{"compound": "trigonal MgPbSnSe3", "space_group": "P3m1", "method": "r²SCAN", "energy of formation [eV per atom]": -0.8}
{"compound": "orthorhombic Ag3PTe4", "space_group": "Pmn21", "method": "r²SCAN", "energy of formation [eV per atom]": 0.0}
{"compound": "rhombohedral Zr6Ti12O", "space_group": "R-3m", "method": "r²SCAN", "energy of formation [eV per atom]": -0.3}
{"compound": "K2Sb2STeSe2", "space_group": "P1", "method": "PET-OMat-S (machine-learned potential)", "energy of formation [eV per atom]": -0.7}
{"compound": "Ni3AuZn2", "space_group": "P4/mmm", "method": "SevenNet-0 (machine-learned potential)", "remark": "doubtful: it relaxed to a cell whose proportions differ from the given one's by over 8%", "energy of formation [eV per atom]": -0.1}
{"compound": "monoclinic Au3Sn2Bi2", "space_group": "C2/m", "method": "HSE", "remark": "doubtful: it includes the strain energy of another functional's geometry", "energy of formation [eV per atom]": -0.1}
{"compound": "monoclinic Sr4PdAu3Zn4", "space_group": "Pm", "method": "r²SCAN+D3(BJ)", "energy of formation [eV per atom]": -0.6}
{"compound": "orthorhombic V3TeSe", "space_group": "Cmcm", "method": "r²SCAN+rVV10", "remark": "doubtful: it includes the strain energy of another functional's geometry", "energy of formation [eV per atom]": -0.4}
{"compound": "monoclinic In2Ga3N3As2", "space_group": "Cm", "method": "GGA-PBEsol", "energy of formation [eV per atom]": -0.1}
{"compound": "orthorhombic ZnHg2Te3", "space_group": "Cmc21", "method": "GGA-PBEsol", "energy of formation [eV per atom]": -0.2}
{"compound": "orthorhombic ordered AlSb0.75P0.25", "space_group": "Imma", "method": "mBEEF", "remark": "doubtful: it includes the strain energy of another functional's geometry", "energy of formation [eV per atom]": -0.3}
{"compound": "monoclinic Y4PdNi", "space_group": "C2/c", "method": "r²SCAN", "energy of formation [eV per atom]": -0.4}
{"compound": "tetragonal Sc6InN7", "space_group": "I4/mmm", "method": "DFT-LDA", "remark": "doubtful: it includes the strain energy of another functional's geometry", "energy of formation [eV per atom]": -2.0}
{"compound": "tetragonal TaPt2", "space_group": "I4/mmm", "method": "OFR2", "remark": "doubtful: it includes the strain energy of another functional's geometry", "energy of formation [eV per atom]": -0.8}
{"compound": "orthorhombic ordered KNi2Te0.5Se1.5", "space_group": "Amm2", "method": "r²SCAN", "energy of formation [eV per atom]": -0.6}
{"compound": "monoclinic Au4Ag", "space_group": "C2/m", "method": "HSE", "remark": "doubtful: it includes the strain energy of another functional's geometry", "energy of formation [eV per atom]": 0.0}